First-principles data

With r2SCAN-L, we obtain for MgYCo<sub>4</sub> (space group #216) a net spin moment of 0.8 μB per atom.
With vdW-DF-C09, we obtain for Ru<sub>3</sub>Co (10-10) (space group #194) (9.1 Å film) a work function of 4.8 eV.
Calculations on CoNi (0001) (space group #166) (8.0 Å film) with vdW-DF-C09 yield a density of states within about 0.2 eV of the Fermi energy of 1.397 states/eV per atom, a spin polarization ratio near the Fermi energy of -76.43 % and a maximum site-projected spin moment of 1.609 μ_B.
Calculations on the neutral H<sub>i</sub> defect in Tl<sub>2</sub>HgSiTe<sub>4</sub> (space group #121) (32-atom cell) with mBEEF yield a total spin magnetic moment of the cell of 0.998 μ_B and a maximum site-projected spin moment of 0.198 μ_B.
With HSE03, we obtain for Hf substituting for Zr in ZrTi4Co (space group P4/mmm) (1 in 4) a density of states within about 0.4 eV of the Fermi energy of 0.863 states/eV per atom, a spin polarization ratio near the Fermi energy of 1.02 %, a total spin magnetic moment of the cell of 1.632 μ_B and a maximum site-projected spin moment of 1.531 μ_B.
Calculations on the Si<sub>P</sub> defect (site 1 of 2) in In<sub>6</sub>P<sub>2</sub>As<sub>3</sub>Sb (space group #1) (1 in 4) with PBEsol yield a substitution energy of 1.3 eV.
Calculations on ZrRuNiIn (110) (space group #216) (6.7 Å film) with HSE06 yield a work function of 4.2 eV.
With SOGGA, we obtain for a neutral Al-on-Ga antisite (site 3 of 4) in Ca2Ga5Al3 (space group P-4m2) (30-atom cell, from the pure elements) (remark: doubtful: it includes the strain energy of another functional's geometry) a defect formation energy of 0.2 eV.
Calculations on the S<sub>Se</sub> defect in spinel Lu<sub>2</sub>MnSe<sub>4</sub> (6.25% S) with PBEsol yield a unit-cell parameter a of 11.22 Å, an average bond length at the dopant site (4 nearest neighbors) of 2.607 Å and a per-atom volume change ΔV/V<sub>0</sub> of -0.868 %.
Calculations on HfTiSi2O8 (space group C222) with DSH yield a theoretical maximum gap around the Fermi energy of 5.683 eV and a theoretical energy separation between the highest filled and lowest empty states of 5.683 eV.
With SevenNet-0 (machine-learned potential), we obtain for CoPt<sub>2</sub>Ni<sub>3</sub> (space group #164) a bulk modulus of 258 GPa.
With SCAN+rVV10, we obtain for Ta<sub>3</sub>Mo<sub>4</sub> (0001) (space group #166) (13.0 Å film) a density of states within about 0.2 eV of the Fermi energy of 0.696 states/eV per atom.
Calculations on the Se<sub>As</sub> defect in In<sub>2</sub>GaP<sub>2</sub>As (space group #164) (1 in 4) with PBEsol yield a substitution energy of -1.0 eV.
With LDA, we obtain for MoCrMnAl (space group #216) a cell volume per atom of 12 A^3/atom.
With HSE12s, we obtain for the (110) surface of VTc (space group Pm-3m) (8.5 Å film) a density of states within about 0.2 eV of the Fermi energy of 0.535 states/eV per atom.
With PBEsol, we obtain for CoPd<sub>3</sub> (100) (space group #139) (7.6 Å film) a net spin moment of 0.8 μB per atom.
Calculations on the P<sub>Te</sub> defect in Y<sub>4</sub>As<sub>3</sub>Te (space group #47) (1 in 4) with PBEsol yield a density of states within about 0.4 eV of the Fermi energy of 0.207 states/eV per atom.
With r2SCAN+D3(BJ), we obtain for SrZnSi (space group #194) an E<sub>f</sub> of -0.5 eV atom⁻¹.
With r2SCAN, we obtain for La<sub>2</sub>Rh<sub>2</sub>Pd (100) (space group #71) (9.1 Å film) a surface energy γ of 1.2 J m⁻².
Calculations on MgScZrIr (110) (space group #216) (14.1 Å film) with r2SCAN yield a ⟨d<sub>NN</sub>⟩ of 2.704 Å, a height difference between the highest and lowest nuclei in the film of 14.84 Å and a shortest interatomic distance d<sub>min</sub> of 2.596 Å.
With PET-OMat-S (machine-learned potential), we obtain for the Ge<sub>Ga</sub> defect in FeCo<sub>5</sub>Ga<sub>2</sub> (space group #139) (1 in 8) a substitution energy of 0.3 eV.
With r2SCAN, we obtain for Tl substituting for In (next to 4 In and 2 Se) in In2Se (space group C2/m) (1 in 16) a density of states within about 0.4 eV of the Fermi energy of 0.164 states/eV per atom.
Calculations on Sn substituting for Nb in BiNbO4 (space group C2/c) (1 in 4) with rMS-RPBEl (remark: doubtful: it includes the strain energy of another functional's geometry) yield a substitution energy of 5.7 eV.
With r2SCAN+SOC, we obtain for CaHf<sub>3</sub>Pd<sub>12</sub> (space group #123) a density of states within about 0.4 eV of the Fermi energy of 0.250 states/eV per atom.
With HSEsol, we obtain for a thin film exposing the (100) face of Zr<sub>2</sub>Ge (about 8 Å thick, with Sb for the outermost Ge) a work function of 3.8 eV.
Calculations on the (010) surface of MgPdF4 (space group Cmmm) (6.7 Å film) with HSE06 (remark: doubtful) yield a theoretical direct band gap of 1.119 eV.
Calculations on Y<sub>2</sub>GeCl<sub>2</sub> (space group #166) with HSE06+D3 yield a theoretical VBM–CBM gap of 0.6 eV.
Calculations on Hf<sub>6</sub>GaSb<sub>2</sub> (space group #189) with r2SCAN yield a theoretical VBM–CBM gap of 0.0 eV.
With LDA, we obtain for MnVB<sub>6</sub> (space group #8) (remark: doubtful: it includes the strain energy of another functional's geometry) a mixing enthalpy with respect to C2/m VB<sub>3</sub> and C2/m MnB<sub>3</sub> of 6.146 meV/atom.
With PBEsol, we obtain for the In<sub>Sb</sub> defect in PdPt<sub>2</sub>Sb<sub>2</sub> (space group #166) (1 in 14) a substitution energy of 0.3 eV.
Calculations on the neutral Y<sub>i</sub> defect in Y<sub>3</sub>RhAl<sub>3</sub>Sn<sub>2</sub> (space group #157) (27-atom cell) with r2SCAN (remark: doubtful: a label or description may not fit the structure that was computed) yield a density of states within about 0.4 eV of the Fermi energy of 0.453 states/eV per atom.
Calculations on F substituting for O (3-fold site) in CaPt2AuO6 (space group C2/m) (1 in 18) with HSE06 (remark: doubtful: it includes the strain energy of another functional's geometry) yield a substitution energy of 0.2 eV.